{"formula": "zinc selenide (ZnSe)", "case": "Mg substituting for Zn", "xc": "DD-RSH-CAM", "only stable charge [e]": 0.00}
{"formula": "4H-silicon carbide", "case": "Cr in an interstitial position, in the lowest form on its migration path", "xc": "DFT-r2SCAN", "remark": "the supercell may bias an open shell's anisotropy; not checked against measurements", "lowest principal value of the elastic dipole (positive if it expands the crystal) (charge 0) [eV]": 2.9, "middle principal value of the elastic dipole (positive if it expands the crystal) (charge 0) [eV]": 15.1, "highest principal value of the elastic dipole (positive if it expands the crystal) (charge 0) [eV]": 15.1}
{"formula": "one Cl2 molecule on free-standing pristine hexagonal bilayer SiO2", "xc": "transition-state theory on rev-vdW-DF2 on r2SCAN+rVV10 geometries", "remark": "not checked against measurements; rough, by a factor of ten or more; no tunnelling", "log10 of the rate of crossing the barrier through the sheet in s⁻¹ (per opening, from the gas at 1 bar, 25 °C)": -24.0, "log10 of the rate of crossing the barrier through the sheet in s⁻¹ (per opening, from the gas at 1 bar, 400 °C)": -8.5}
{"formula": "gas-phase reaction SiMe(OMe)3 + NH3 → SiMe(NH2)(OMe)2 + MeOH", "xc": "r2SCAN-D4//PBE0-D3(BJ)", "remark": "not checked against measurements; the barrier from the reactants' complex may be much higher", "activation enthalpy at 298 K (one step, from separated reactants) [kJ/mol]": 111.5}